With DFT (PBEsol), we obtain for the (0001) face of SnFe3 (space group P63/mmc) (4.3 Å thick film) a density of states within about 0.2 eV of the Fermi energy of 1.132 states/eV per atom, a DOS spin polarization near EF of -61.26 % and a maximum atom-resolved spin moment of 2.508 μB.
Calculations on the (11-20) face of Ga2SrH2 (space group P-3m1) (8.9 Å thick film) with WC (remark: doubtful) yield a density of states within about 0.2 eV of the Fermi energy of 0.206 states/eV per atom.
Calculations on a (10-10) film of Ag3In (about 8 Å thick, with Sn for the outermost In) with WC (remark: doubtful) yield a density of states within about 0.2 eV of the Fermi energy of 0.338 states/eV per atom.
Calculations on the (11-20) face of layered TiLiO2 (space group R-3m) (4.3 Å thick film) with r2SCAN meta-GGA yield a density of states within about 0.2 eV of the Fermi energy of 0.151 states/eV per atom.
With DFT (PBEsol), we obtain for a (311) film of Al (about 11 Å thick, with Ag for the outermost Al) (remark: doubtful) a density of states within about 0.2 eV of the Fermi energy of 0.386 states/eV per atom.
Calculations on the (11-20) face of dimolybdenum nitride (space group R-3m) (7.3 Å thick film) with DFT-LDA yield a density of states within about 0.2 eV of the Fermi energy of 0.902 states/eV per atom.
Calculations on NiPtSi2 (space group Pmn21) with RPBE yield a density of states within about 0.2 eV of the Fermi energy of 0.303 states/eV per atom.
With DFT (PBEsol), we obtain for the (100) face of W4Ti (space group C2/m) (6.4 Å thick film) a density of states within about 0.2 eV of the Fermi energy of 1.202 states/eV per atom.
With DFT-LDA, we obtain for the (010) face of B27 titanium monosilicide (3.6 Å thick film) a density of states within about 0.2 eV of the Fermi energy of 0.901 states/eV per atom.
With r2SCAN meta-GGA, we obtain for the (100) surface of HfW (space group Cmmm) (11.7 Å film) a density of states within about 0.2 eV of the Fermi energy of 1.136 states/eV per atom.
Calculations on NiAs-type vanadium phosphide with DFT-LDA yield a density of states within about 0.2 eV of the Fermi energy of 0.621 states/eV per atom.
Calculations on the (001) face of ZnLi (space group Fd-3m) (7.4 Å thick film) with DFT-LDA yield a density of states within about 0.2 eV of the Fermi energy of 0.494 states/eV per atom.
Calculations on the (0001) face of trivanadium tetrasulfide (space group P63/m) (8.0 Å thick film) with rev-vdW-DF2 yield a density of states within about 0.2 eV of the Fermi energy of 0.955 states/eV per atom.
With DFT-LDA, we obtain for molybdenum a density of states within about 0.2 eV of the Fermi energy of 0.628 states/eV per atom and a mean Fermi speed of 8.052 10⁵ m/s.
With DFT (PBEsol), we obtain for the (001) face of TiCr2S4 (space group C2/m) (15.8 Å thick film) a density of states within about 0.2 eV of the Fermi energy of 0.638 states/eV per atom, a DOS spin polarization near EF of 21.88 % and a maximum atom-resolved spin moment of 2.397 μB.
With DFT (PBE), we obtain for a slab model of the (010) surface of tantala (roughly 13 Å in thickness, outermost O sites occupied by S) (remark: doubtful) a density of states within about 0.2 eV of the Fermi energy of 0.283 states/eV per atom.